- MoNi2Ga (space group P4/mmm): PBEsol average volume per atom 12 Å³ per atom
- Fe2As2O7 (space group C2/m): PBEsol average volume per atom 12 Å³ per atom
- Zn2MgAl2 (space group I4/mmm): PBEsol average volume per atom 17 Å³ per atom
- Zn3Se2Te (space group P3m1): optPBE-vdW average volume per atom 26 Å³ per atom
- TiMo3 (space group Fm-3m): r2SCAN average volume per atom 16 Å³ per atom
- Ga5PBi2Sb2 (space group R3m): r2SCAN average volume per atom 28 Å³ per atom
- Ti4Al3 (space group P6/mmm): PET-MAD-S 1.6 (machine-learned potential) average volume per atom 16 Å³ per atom
- CdHg3Te4 (space group R3m), external pressure of 1.5 GPa: HSE06 average volume per atom 34 Å³ per atom